Simulation summary

- MnScSe3 [R-3]: r²SCAN single-crystal elastic constant C15 7.0 GPa
- U2RhC2 [I4/mmm]: r²SCAN unscreened Drude plasma frequency ħω_p 2.74 eV, smallest principal value of unscreened ħω_p 1.69 eV, energy of the lowest plasmon mode 16.56 eV, solar absorptance of an opaque sample 45 %, light transmittance τ_v of a 10 nm layer 23 %, width of the hyperbolic frequency range 0.00 eV